(011̄2) GaLi₂Ge surface [P3̄m1] by GGA-PBEsol -> work function 3.40 eV
NiFeSi [P6₃/mmc] by r2SCAN meta-GGA -> formation enthalpy -0.34 eV per atom
TcGaO₄ [I4₁md] by HSE06 hybrid DFT -> calculated VBM–CBM gap 0.00 eV
manganese(III) fluoride [C2/c], start: HSE06 by G₀W₀@HSE06 -> bandgap from single-shot GW on top of HSE06 4.19 eV, minimum spin-conserving direct band gap (HSE06+G0W0) 4.19 eV, energy separation between spin-up and spin-down conduction band minima from one-shot GW on HSE06 2.38 eV, valence band edge spin splitting (HSE06+G0W0) 3.19 eV